First-principles data

LAK on r2SCAN geometries gives a Zn atom (bonded to 4 O; 3.79 Å from the defect) at an O vacancy holding one H (charge +1; as H on metal; the missing O was bonded to 3 In and 2 Zn; nearest metals Zn at 1.9 Å, In at 2.1 Å, In at 2.5 Å, In at 2.7 Å and Zn at 2.7 Å) in amorphous indium-zinc oxide (1:2 In:Zn) (remark: such values missed their lab check; a learned potential made the glass) a ⁶⁷Zn quadrupolar coupling constant C_Q of -17.4 MHz.
HSE06 on r2SCAN geometries predicts that a Zn atom (bonded to 4 O; 3.46 Å from the defect) at an O vacancy (charge +2; the missing O was bonded to 1 Ga and 3 Zn; nearest metals Zn at 1.8 Å, Zn at 2.1 Å, Zn at 2.3 Å, Ga at 2.5 Å and Zn at 3.2 Å) in amorphous gallium-zinc oxide (1:5 Ga:Zn) (remark: such values missed their lab check; a learned potential made the glass) has a ⁶⁷Zn quadrupolar coupling constant C_Q of 23.2 MHz.
LAK on r2SCAN geometries predicts that a Zn atom (bonded to 4 O at 1.95 to 2.01 Å) in amorphous indium-zinc oxide (1:5 In:Zn) (pristine, quenched model 4) (remark: such values missed their lab check; a learned potential made the glass) has a ⁶⁷Zn quadrupolar coupling constant C_Q of 15.7 MHz.